compound & space group & method & result \\
\hline
V₂SeS & C2/m & PET-MAD-S 1.6 (machine-learned potential) & ΔH_f -0.8 eV atom⁻¹ \\
ScCrO₃ & Pnma & PBE+U & ΔH_f -3.1 eV atom⁻¹ \\
Sn₂SbVO₆ & Pmm2 & HSE06 & maximum site-projected spin moment 0.717 Bohr magnetons \\
Ga2PAs & P3m1 & LDA & mean atomic volume 21 Å3/atom \\